First-principles data

tetragonal CsN3 by a fit to the RPA's screening (on r2SCAN's bands) => range-separation parameter μ 1.29 Å⁻¹